monoclinic PdPtSn2Ti2 (Pm) by r²SCAN + SOC => r2SCAN gap with SOC 0.65 eV
trigonal B12H12Sr (P31c) by r²SCAN + SOC => r2SCAN gap with SOC 6.38 eV
monoclinic S (C2) by r²SCAN + SOC => r2SCAN gap with SOC 2.29 eV [expt.: S (Fddd): band gap = 2.5 eV]
Mg2PdO4 (Imma) by r²SCAN + SOC => r2SCAN gap with SOC 1.07 eV
orthorhombic BaMgSe2 (Cmcm) by r²SCAN + SOC => r2SCAN gap with SOC 2.32 eV
monoclinic Cl6InNaTl2 (P2_1/c) by r²SCAN + SOC => r2SCAN gap with SOC 3.58 eV
orthorhombic Ag2GeSe4Sr (Pmn2_1) by r²SCAN + SOC => r2SCAN gap with SOC 1.05 eV
Rb4AuHBr2 (P2/m) by r²SCAN + SOC => r2SCAN gap with SOC 2.77 eV